InCuSc2 in Fm-3m, #225 / DFT (r2SCAN) / E_f: -0.4 eV per atom
InAuCu6 in P-6m2, #187 / DFT (r2SCAN) / E_f: 0.0 eV per atom